Calculated properties

| formula | symmetry | theory | Debye temperature from elastic constants [K] | experiment |
|---|---|---|---|---|
| GaInSrSe4 | I222 | MACE-MPA-0 (machine-learned potential) | 194.8 | - |
| W2SnP | P4mm | PBEsol | 387.9 | - |
| TiGa2Al | I4/mmm | PBEsol | 510.2 | - |
| CuGe2P3 | Imm2 | r2SCAN | 449.5 | CuGe2P3 (sphalerite, F-43m): Debye temperature 710 K (calorimetric, high-temperature limit, approximate, from heat capacity at 180-550 K, heat flow calorimetry) |